First-principles data

* amorphous In-Ga oxide (In:Ga = 1:5), Ga atom (bonded to 4 O; 2.81 Å from the defect) at interstitial H (charge -1; as H on metal; nearest metals In at 1.8 Å, In at 2.0 Å, Ga at 2.8 Å, Ga at 2.8 Å and In at 3.2 Å): r²SCAN (remark: such values missed their lab check; a learned potential made the glass; usually not the lowest form at this charge; includes a lasting rearrangement of the glass) quadrupole interaction constant C_Q of the ⁷¹Ga nucleus -18.3 MHz, electric field gradient asymmetry parameter 0.48
* amorphous gallium zinc oxide with an atomic Ga:Zn ratio of 2:1, Ga atom (with a share of the trapped electrons; neighbours O at 1.83, 1.97 and 2.00 Å; nearest metal Ga at 2.46 Å; 2.41 Å from the defect) at interstitial H (charge -1; as a hydroxyl; nearest metals Zn at 2.4 Å, Ga at 2.4 Å, Ga at 2.4 Å, Zn at 2.5 Å and Ga at 2.6 Å): LAK on r2SCAN geometries (remark: such values missed their lab check; a learned potential made the glass; metals trap two of the electrons; includes a lasting rearrangement of the glass) quadrupole interaction constant C_Q of the ⁷¹Ga nucleus -33.2 MHz, electric field gradient asymmetry parameter 0.67